First-principles data

formula & space group & case & theory & remark & result \\
\hline
gaseous As(SiMe3)Cl2 & - & name: dichloro(trimethylsilyl)arsine & ωB97M-V//ωB97X-D3(BJ) & - & E(cation//cation) − E(cation//neutral) -0.53 eV \\
In(NMe2)3 adsorbed on hydroxylated wurtzite ZnO(10-10), with 3.0 terminal OH, 3.0 bridging OH and 3.0 H2O per nm² & - & 0.75 intact molecules per nm² & ωB97M-V//r²SCAN+rVV10 & not checked against measurements; counts from the monomer, though the vapour can be largely dimers; at best metastable, as a reacted form is lower in r2SCAN+rVV10; a bond of the surface opens & adsorption energy (negative if bound) -1.74 eV \\
H-terminated Si(001)-(2×1) except at the reaction site & - & reaction SiH3* + H* → SiH2* + H2(g) (elimination from an adsorbed fragment; the group's H leaves with the other site's H) at the two atoms of one dimer (Si-SiH3 and Si-H), periodic surface cell, 2.36 nm² & RPBE//r²SCAN+rVV10 & not checked against measurements; the path's product lies well above the lowest & overall reaction energy, products separated 2.50 eV; reaction energy with products still adsorbed 2.52 eV; desorption energy of the volatile product -0.02 eV \\
gas-phase dissociation Ir(hfac)(CO)⁺ → Ir(hfac)⁺ + CO & - & hfac: hexafluoroacetylacetonato & ωB97M-V//ωB97X-D3(BJ) & not checked against measurements; far from the other functionals & ΔE of dissociation at 0 K 2.40 eV \\
gas-phase DEA reaction CHF2 + e⁻ → CHF + F⁻ & - & - & r²SCAN-D4//ωB97X-D3(BJ) & not checked against measurements & Eth (thermochemical, 0 K) 1.83 eV \\
Mg5Tl2 & Ibam & r2SCAN structure, axes c < a < b & DFT-PBEsol & - & areal ballistic conductance for transport normal to the (111) plane 0.489 ×10¹⁵ S/m² \\
ZrO2 & Pca21 & As on O's site, on the 4a site with 3 Zr + 1 O neighbours at a mean 2.23 Å & G₀W₀@r²SCAN + r²SCAN relaxation energies & an unsure finite-size correction; the host's gap may be too narrow; not converged with the cell's size; not checked against measurements & transition level (+5/+3) above Ev 2.30 eV \\
SiOCH model surface of methylated a-SiO2 (2.8 Si-CH3/nm², 1.4 OH/nm²) & - & (2,4-dimethylpentadienyl)(ethylcyclopentadienyl)ruthenium adsorbed, simulation cell cross-section 1.45 nm² & transition-state theory on HSE06-D3(BJ)//r²SCAN+rVV10 & not checked against measurements; one patch of a glass that a learned potential made; the slab may have a lower form & Arrhenius Ea for molecular desorption at 250 °C 0.91 eV; log10 of the molecular desorption rate constant in s⁻¹ at 150 °C 7.3; log10 of the molecular desorption rate constant in s⁻¹ at 250 °C 9.4; log10 of the molecular desorption rate constant in s⁻¹ at 350 °C 10.8; log10 of the molecular desorption rate constant in s⁻¹ at 450 °C 11.8 \\
Mo(cyclo[CCHCHCHCH]) adsorbed on Si-terminated hexagonal MoSi2(10-11) & - & - & RPBE//rev-vdW-DF2 & the same calculation in rev-vdW-DF2 missed its lab check & formation energy relative to Mo(s), CH4(g) and H2(g) 5.92 eV \\
interstitial hydrogen in amorphous indium zinc oxide (In:Zn = 1:5) & - & independent structural model 4 with 150 atoms & HSE06 (relaxed in HSE06) & a learned potential made the glass; not checked against measurements; the RPA puts such levels lower in energy & thermodynamic transition level (+1/-1) below EC (most favorable site per charge state, only hydride configurations at q = -1) -0.88 eV; thermodynamic (+1/-1) level measured downwards from the conduction band minimum, with the site optimized separately for each charge state -0.76 eV \\
cyclo[CH2CH2CHCHCH] adsorbed on Sc/Si-terminated ScSi(010) (axes c < a < b) & - & - & rev-vdW-DF2 & - & d(C_ads–Sc_surf), shortest 2.44 Å; d_max(C-C) within the adsorbate 1.57 Å \\
monoclinic HfO2 & P21/c & Sr on Hf's site, net spin 0 μB at charge 0 and 1 μB at charge -1, in a metastable form at charge 0 & DD-r²SCAN & one charge is never the lowest (negative U); from an extrapolated curve; such barriers missed their lab check, and real ones can be far lower & classical barrier to electron trapping by the defect in charge state 0, from configuration-coordinate curves 0.04 eV; nonradiative electron capture barrier in the Marcus approximation, charge state 0 before capture 0.21 eV \\
bare AlN(10-10) surface & - & surface Al atom (bonded to 3 N, and to O of the adsorbate; level with the adsorbate-free surface's top heavy atom; Al-N 1.80 to 1.90 Å, Al-adsorbate O 1.86 Å) beside reacted acetic acid (split into C2H3O2 (on Al) and H (on N)), coverage 1.08 × 10¹⁴ cm⁻² & r²SCAN ΔSCF on r²SCAN+rVV10 geometries & its lab check passed, but had no case like this; its calibration, in a metal, may not carry over; other products may be lower & EB(Al 2p3/2) (adsorbate-free surface E_vac = 0, calibrated to one experimental line) 77.95 eV \\
wurtzite BeO & P63mc & Si on Be's site & DFT (r2SCAN) & - & QTAIM charge of the Si atom with the defect in the +2 charge state 3.32 e; QTAIM charge of the Si atom with the defect in the 0 charge state 1.84 e; QTAIM charge of the Si atom with the defect in the -2 charge state 0.24 e; QTAIM charge of the Si atom with the defect in the -3 charge state -0.52 e; QTAIM charge of the Si atom with the defect in the -4 charge state -1.25 e \\
the gas-phase dissociative electron attachment e⁻ + GeCl2(NHMe2) → GeCl(NHMe2)⁻ (as loosely held pieces) + Cl & - & - & PBE0-D3(BJ)//ωB97X-D3(BJ) & not checked against measurements & Eth (thermochemical, 0 K) 3.58 eV \\
vapor-phase oxidative addition (OA) step MoCl4 + SiH4 → MoH(SiH3)Cl4 & - & - & r²SCAN-D4//ωB97X-D3(BJ) & the same calculation in ωB97M-V missed its lab check on transition metals' reaction enthalpies; a species has a lower, rearranged form & ΔHr(T = 298 K) 112.3 kJ/mol \\